[r2SCAN meta-GGA] devitrite (Na2Ca3Si6O16), electron self-trapping (remark: no self-trapped carrier was found): trapping energy = 0.00 eV
[r2SCAN meta-GGA] CaZrGeO5 (No. 2), electron self-trapping: trapping energy = 0.39 eV, energy level below the conduction band minimum = 2.48 eV, lattice distortion energy = 2.09 eV
[r2SCAN meta-GGA] FeGa3 (P42/mnm), self-trapped electron (remark: no self-trapped carrier was found): trapping energy = 0.00 eV
[r2SCAN meta-GGA] BaLa2O4 (No. 227), self-trapped hole (STH): trapping energy = 0.47 eV, trap level above the valence band edge = 1.27 eV, lattice distortion energy = 0.80 eV
[r2SCAN meta-GGA] KGaH4 (No. 62), self-trapped hole (STH): trapping energy = 1.75 eV, trap level above the valence band edge = 4.42 eV, lattice distortion energy = 2.67 eV
[r2SCAN meta-GGA] ScTiSbO6 (No. 163), electron self-trapping: trapping energy = 0.42 eV, energy level below the conduction band minimum = 1.23 eV, lattice distortion energy = 0.81 eV, activation energy for hopping = 0.12 eV
[r2SCAN meta-GGA] Ta2RuPtSn2 (No. 122), self-trapped hole (STH) (remark: no self-trapped carrier was found): trapping energy = 0.00 eV
[r2SCAN meta-GGA] cubic KY3F10, electron self-trapping: trapping energy = 1.15 eV, energy level below the conduction band minimum = 4.21 eV, lattice distortion energy = 3.06 eV
[r2SCAN meta-GGA] Si2(CN2)N2 (No. 41), self-trapped hole (STH): trapping energy = 0.30 eV, trap level above the valence band edge = 0.79 eV, lattice distortion energy = 0.49 eV
[r2SCAN meta-GGA] LuBiO3 (No. 15), electron self-trapping: trapping energy = 0.43 eV, energy level below the conduction band minimum = 2.10 eV, lattice distortion energy = 1.67 eV
[r2SCAN+rVV10] CuAu-I ordered InGaAs2 (No. 115), electron self-trapping (remark: no self-trapped carrier was found): trapping energy = 0.00 eV
[r2SCAN+rVV10] Ca6Bi2AsP (No. 14), electron self-trapping (remark: no self-trapped carrier was found): trapping energy = 0.00 eV
[r2SCAN meta-GGA] Cu2CdSiSe2S2 (C2), self-trapped electron (remark: no self-trapped carrier was found): trapping energy = 0.00 eV
[r2SCAN meta-GGA] LaGeBO5 (No. 144), electron self-trapping: trapping energy = 1.29 eV, energy level below the conduction band minimum = 3.92 eV, lattice distortion energy = 2.63 eV
[r2SCAN+rVV10] BiIn2GaS6 (No. 11), electron self-trapping (remark: no self-trapped carrier was found): trapping energy = 0.00 eV
[r2SCAN+rVV10] RbAgSe4 (No. 19), electron self-trapping: trapping energy = 0.23 eV, energy level below the conduction band minimum = 0.83 eV, lattice distortion energy = 0.60 eV, activation energy for hopping = 0.23 eV
[r2SCAN meta-GGA] Ba(BF4)2 (No. 12), self-trapped hole (STH): trapping energy = 2.27 eV, trap level above the valence band edge = 6.86 eV, lattice distortion energy = 4.59 eV, activation energy for hopping = 0.29 eV
[r2SCAN meta-GGA] Ba4AgAuO6 (No. 63), self-trapped hole (STH): trapping energy = 0.08 eV
[r2SCAN meta-GGA] Hf3ZrO8 (No. 1), self-trapped hole (STH): trapping energy = 0.54 eV, trap level above the valence band edge = 1.57 eV, lattice distortion energy = 1.03 eV, activation energy for hopping = 0.26 eV
[r2SCAN meta-GGA] wolframite-type GaTaO4, electron self-trapping: trapping energy = 0.27 eV, energy level below the conduction band minimum = 1.30 eV, lattice distortion energy = 1.03 eV, activation energy for hopping = 0.11 eV
[r2SCAN meta-GGA] Sr2Bi2O7 (No. 74), self-trapped hole (STH): trapping energy = 0.34 eV, trap level above the valence band edge = 1.00 eV, lattice distortion energy = 0.66 eV, activation energy for hopping = 0.09 eV
[r2SCAN meta-GGA] ZnPdF6 (No. 148), self-trapped hole (STH): trapping energy = 0.36 eV, trap level above the valence band edge = 0.97 eV, lattice distortion energy = 0.61 eV, activation energy for hopping = 0.16 eV
[r2SCAN+rVV10] t-Te, electron self-trapping (remark: no self-trapped carrier was found): trapping energy = 0.00 eV
[r2SCAN meta-GGA] ZnIn2SnP4 (No. 121), self-trapped hole (STH) (remark: no self-trapped carrier was found): trapping energy = 0.00 eV
[r2SCAN meta-GGA] NaZnPO4 (No. 14), electron self-trapping (remark: no self-trapped carrier was found): trapping energy = 0.00 eV
[r2SCAN+rVV10] ZnInAsTe (No. 160), electron self-trapping (remark: no self-trapped carrier was found): trapping energy = 0.00 eV
[r2SCAN meta-GGA] LaTa3O9 (C2/m), self-trapped hole: trapping energy = 0.82 eV, trap level above the valence band edge = 2.02 eV, lattice distortion energy = 1.20 eV
[r2SCAN meta-GGA] Y2SiO5 (No. 14), electron self-trapping: trapping energy = 0.55 eV, energy level below the conduction band minimum = 1.48 eV, lattice distortion energy = 0.93 eV
[r2SCAN meta-GGA] double perovskite Sr2SmSbO6, self-trapped hole (STH): trapping energy = 0.67 eV, trap level above the valence band edge = 1.86 eV, lattice distortion energy = 1.19 eV
[r2SCAN meta-GGA] α-BaHf(PO4)2, self-trapped hole (STH): trapping energy = 1.20 eV, trap level above the valence band edge = 2.85 eV, lattice distortion energy = 1.65 eV, activation energy for hopping = 0.39 eV
[r2SCAN meta-GGA] Sr2BiScO6 (P21/c), self-trapped hole: trapping energy = 0.48 eV, trap level above the valence band edge = 1.38 eV, lattice distortion energy = 0.90 eV, activation energy for hopping = 0.26 eV
[r2SCAN meta-GGA] Bi4Ta2O11 (No. 2), self-trapped hole (STH): trapping energy = 0.60 eV, trap level above the valence band edge = 1.36 eV, lattice distortion energy = 0.76 eV, activation energy for hopping = 0.16 eV